Simulation summary

Formula & Symmetry & Case & Functional & Remark & Result \\
\hline
Rb$_2$CaMgBi$_2$ & #115 & neutral Rb-on-Ca antisite defect ($\mathrm{Rb_{Ca}}$), pure-element reservoirs, 24-atom supercell & hybrid DFT (HSE06) & doubtful: it includes the strain energy of another functional's geometry & defect formation energy 2.84 eV \\
In$_8$Te$_4$Se$_3$S & #156 & neutral S self-interstitial ($\mathrm{S_{i}}$), pure-element reservoirs, 48-atom supercell & PET-OMAD-S+D3(BJ) (machine-learned potential) & - & defect formation energy -0.22 eV \\
Ir & #12 & neutral vacancy ($\mathrm{V_{Ir}}$) (site 2 of 2), pure-element reservoirs, 27-atom supercell & hybrid DFT (HSE06) & doubtful: it includes the strain energy of another functional's geometry & defect formation energy 2.02 eV \\
Heusler NbRu$_2$Al & - & Bi replacing Nb ($\mathrm{Bi_{Nb}}$), 12.5% Bi-doped & r2SCAN+SOC & - & density of states within about 0.4 eV of the Fermi level 0.068 states/eV per atom \\
(110) Ti$_2$CrCo surface & #123 & slab thickness = 10.4 Å & DFT (r2SCAN) & doubtful & mean distance to the nearest neighbour 2.534 Å; distance between the film's outermost nuclei 8.613 Å; shortest distance between two atoms 2.440 Å \\
Ni$_2$PTe$_2$ & #194 & nanosheet, 3 layers thick & PBEsol+DMFT & - & largest lasting moment of a d shell in the paramagnet 0.058 μB; largest instantaneous moment of a d shell 1.016 μB; mass enhancement of the quasiparticles 1.134 \\
USiSe & #139 & Bi replacing Se ($\mathrm{Bi_{Se}}$), 25% Bi-doped & DFT (r2SCAN) & - & density of states within about 0.4 eV of the Fermi level 0.842 states/eV per atom; spin polarisation near the Fermi level 60.66 %; net spin moment of the cell 7.145 μB; largest spin moment on one atom 1.967 μB \\
(10$\bar{1}$0) Y$_3$PdZn$_3$Ge$_2$ surface & #189 & slab thickness = 11.8 Å & hybrid DFT (HSE06) & - & density of states within about 0.2 eV of the Fermi level 0.317 states/eV per atom \\
Zr$_2$MoCu & #123 & - & MACE-MPA-0 (machine-learned potential) & without LO-TO splitting & top optical phonon 170 cm⁻¹ \\
YPd2Ga & - & (100) film, about 7 Å thick, with Al for the outermost Ga & hybrid DFT (HSE06) & - & density of states within about 0.2 eV of the Fermi level 0.536 states/eV per atom \\
GaNbO$_4$ & #82 & Hf replacing Nb ($\mathrm{Hf_{Nb}}$), 1-in-4 replacement & DFT (r2SCAN) & - & lattice constant a 5.980 Å; lattice constant c 8.565 Å; mean distance from the doped site to its 4 nearest neighbours 1.926 Å; change in volume per atom 1.776 % \\
MgW$_2$O$_6$ & #31 & S replacing O ($\mathrm{S_{O}}$) (site 1 of 4), 1-in-24 replacement & vdW-DF-cx & doubtful: it includes the strain energy of another functional's geometry & substitution energy 3.66 eV \\
WMo2S5Te & Cm & sheet, 2 layers & HSE12s & doubtful & ionization potential 4.72 eV \\
Ta$_{10}$BiSb & #12 & - & HISS & doubtful: it includes the strain energy of another functional's geometry & energy of mixing from Ta5Bi and Ta5Sb in the Cmmm structure 2.510 meV/atom \\
CoPtSe$_4$ & #10 & - & rVV10 & - & bulk modulus 62 GPa \\
(11$\bar{2}$0) HfZrCTe surface & #164 & slab thickness = 8.7 Å & MS1 & doubtful: it includes the strain energy of another functional's geometry & surface energy 1.63 J/m² \\
Li$_2$SiTeO$_6$ & #146 & vanadium replacing Te, 1-in-7 replacement & DFT (PBEsol) & - & net spin moment of the cell 1 μB; largest spin moment on one atom 0.167 μB \\
Co2NiCuAl4 & P4mm & Mn substituting for Co (site 2 of 2), 1 in 8 & DFT (PBEsol) & doubtful & net spin moment of the cell 0.000 μB; largest spin moment on one atom 0.000 μB \\
Zr$_3$Pd$_4$Sb$_4$ & #121 & - & revPBE0 & - & theoretical widest gap near the Fermi level 1.535 eV; theoretical gap between filled and empty levels 1.535 eV \\
SrHI & P4/nmm & sheet, 2 layers & r2SCAN+D3(BJ) & - & ionization potential 6.57 eV \\
Li$_{14}$Cu$_2$O$_9$ & #147 & - & DFT (r2SCAN) & doubtful & density of states within about 0.4 eV of the Fermi level 0.286 states/eV per atom \\
TiTaNiAu & P4mm & - & hybrid DFT (HSE06) & - & density of states within about 0.4 eV of the Fermi level 0.372 states/eV per atom \\
CaIrGa$_3$ & #107 & neutral Ca-on-Ga antisite defect ($\mathrm{Ca_{Ga}}$) (8-fold site), 25-site supercell & OFR2 & - & density of states within about 0.4 eV of the Fermi level 0.462 states/eV per atom \\
CdZn$_5$SSe$_5$ & #156 & neutral missing Se atom ($\mathrm{V_{Se}}$) (site 2 of 5), pure-element reservoirs, 36-atom supercell & r2SCAN+D3(BJ) & - & defect formation energy 4.00 eV \\
(100) Pd$_2$CuAl surface & #139 & slab thickness = 12.0 Å & PET-MAD-S 1.6 (machine-learned potential) & - & surface energy 1.67 J/m² \\
LaMn$_{12}$ & #139 & - & PBEsol+DMFT & - & largest lasting moment of a d shell in the paramagnet 2.409 μB; largest instantaneous moment of a d shell 2.979 μB \\
K$_2$SrZn$_2$SeS$_3$ & #8 & - & hybrid DFT (HSE06) & - & theoretical band gap 3.12 eV \\
Pb6SnS7 & Immm & As substituting for S (site 4 of 4), 1 in 14 & DFT (LDA) & - & theoretical gap between filled and empty levels 0.000 eV \\
SrSnF6 & Fm-3m & (001) surface, 4.4 Å film & hybrid DFT (HSE06) & - & theoretical smallest direct gap 7.716 eV \\
Y$_2$HfPt$_3$Si$_4$ & #115 & neutral missing Y atom ($\mathrm{V_{Y}}$), 30-site supercell & hybrid DFT (HSE06) & - & density of states within about 0.4 eV of the Fermi level 0.317 states/eV per atom \\
Nb$_4$CrSi$_3$ & #140 & - & hybrid DFT (HSE06) & - & density of states within about 0.4 eV of the Fermi level 0.439 states/eV per atom \\
(100) BaSnNb$_2$O$_8$ surface & #12 & slab thickness = 9.0 Å & HISS+SOC & - & electron affinity 4.06 eV \\